1. alpha-cristobalite SiO2 (101) surface carrying 4.9 × 10¹⁴ single silanols/cm², band of the umbrella of CH3 bonded to O (3 modes per cell) at the reacting site before the step O-Hf(OMe)3* + H2S → O-Hf(OMe)2(SH)* + MeOH (earlier: Hf(OMe)4 monomer binds at O-H and loses OMe as MeOH), slab model with a cell area of 1.6 nm²: r²SCAN+rVV10 (remark: not checked against measurements) IR band intensity per simulation cell (electric field along the surface normal) 0.5 km/mol